EAM (force field) run on rhombohedral Ag2Cu3 (space group No. 166) finished: lowest optical-branch frequency at the BZ center (negative for an imaginary mode) = 51.22 cm-1
PBEsol run on rhombohedral ordered In0.5GaAl0.5O3 (space group No. 146), -1.2% biaxial strain in the (0001) plane finished: lowest optical-branch frequency at the BZ center (negative for an imaginary mode) = 151.3 cm-1, average high-frequency dielectric constant = 4.195, isotropically averaged refractive index n(λ → ∞) = 2.048, Δn (ne − no) = -0.013
PET-MAD-S 1.6 (machine-learned potential) run on orthorhombic CdHgBe3Se5 (space group No. 44) finished: lowest optical-branch frequency at the BZ center (negative for an imaginary mode) = 30.15 cm-1
PET-MAD-S 1.6 (machine-learned potential) run on Li4AuInSn2 (space group R-3m) finished: lowest optical-branch frequency at the BZ center (negative for an imaginary mode) = 35.59 cm-1
optB88-vdW run on rhombohedral Bi2S3 (space group No. 166) finished: lowest optical-branch frequency at the BZ center (negative for an imaginary mode) = 41.79 cm-1
PET-OMat-S (machine-learned potential) run on cubic ordered Cd0.75Zn0.25Te (space group No. 215) finished: lowest optical-branch frequency at the BZ center (negative for an imaginary mode) = 35.19 cm-1
PBE run on Li2AgSb (space group Cmcm), +1.6% biaxial strain in the (001) plane finished: lowest optical-branch frequency at the BZ center (negative for an imaginary mode) = 22.51 cm-1
PBEsol run on trigonal Al2Cu (space group No. 164) finished: lowest optical-branch frequency at the BZ center (negative for an imaginary mode) = 161.6 cm-1
PBE run on CaCO3 (space group Ama2), at 2.5 GPa finished: lowest optical-branch frequency at the BZ center (negative for an imaginary mode) = 95.17 cm-1, average high-frequency dielectric constant = 2.781, isotropically averaged refractive index n(λ → ∞) = 1.668 [experimental value: CaCO3 (calcite) at ambient pressure: refractive index = 1.658 (at 589 nm, one index of a birefringent crystal); CaCO3 (calcite, R-3c) at ambient pressure: electronic permittivity = 2.182 (along c, extrapolated from visible refractive index, refractive index dispersion)]
SevenNet-0+D3(BJ) (machine-learned potential) run on Mg2Cd2Se3Te (space group P3m1), +1.2% biaxial strain in the (0001) plane finished: lowest optical-branch frequency at the BZ center (negative for an imaginary mode) = 27.17 cm-1
PET-OMAD-S (machine-learned potential) run on MoRh (space group R-3m), +2% biaxial strain in the (0001) plane finished: lowest optical-branch frequency at the BZ center (negative for an imaginary mode) = 109.1 cm-1
PBE run on trigonal ordered Cd0.5Zn0.5O (space group No. 156), +1.5% biaxial strain in the (0001) plane finished: lowest optical-branch frequency at the BZ center (negative for an imaginary mode) = 70.09 cm-1
PBEsol run on cubic CdHF (space group No. 216) finished: lowest optical-branch frequency at the BZ center (negative for an imaginary mode) = 225.7 cm-1, average high-frequency dielectric constant = 5.293, isotropically averaged refractive index n(λ → ∞) = 2.301, Δn (ne − no) = 0.000
EAM (force field) run on Fe9PtPd2 (space group P4/mmm) finished: lowest optical-branch frequency at the BZ center (negative for an imaginary mode) = 76.64 cm-1
r²SCAN+D3(BJ) run on YTaO4 (space group P-4m2) finished: lowest optical-branch frequency at the BZ center (negative for an imaginary mode) = -175.8 cm-1
PET-OMAD-S (machine-learned potential) run on hexagonal WMo2C3 (space group No. 187) finished: lowest optical-branch frequency at the BZ center (negative for an imaginary mode) = 155.4 cm-1